Calculated properties

crystal  symmetry  functional  calculated E_gap [eV]  expt.
TaMn4Fe3  P-3m1, No. 164  r2SCAN meta-GGA  0.00  -
marcasite-type OsAs2  -  DFT (PBE)  0.58  optical gap 0.9 eV (298 K, diffuse reflectance)
TaNiAl  F-43m  DFT (PBE)  0.07  -
BiTh3Se4Cl  Pm, No. 6  HSEsol  0.57  -
Ti2IrSi  Fm-3m, No. 225  r2SCAN meta-GGA  0.00  -
NaYFe2O6  P21/m, No. 11  r2SCAN+U  0.00  -
Cs2BiInI6  C2/m  HSE06 hybrid DFT  1.03  -
Cs2SiP2  Ibam, No. 72  HSE06 hybrid DFT  2.03  -
Eu2P2O7  C2/m, No. 12  r2SCAN+rVV10  0.47  -
Bi2Sb4Te7Se2  P-3m1, No. 164  HSE06 hybrid DFT  0.23  -
Cu4Mg5S7  P-3m1, No. 164  HSE06 hybrid DFT  1.71  -
HfSnS3  Pnma, No. 62  HSE06 hybrid DFT  1.83  -